{"formula": "RhTaO4", "sg": "P2/c", "case": "(001) surface, 10.2 Å film", "xc": "r2SCAN+rVV10", "IP [eV]": 6.07}
{"formula": "monoclinic Sn2Pt2SSe7", "sg": "Cm", "case": "sheet, number of layers: 2", "xc": "HSE03", "remark": "doubtful", "IP [eV]": 6.08}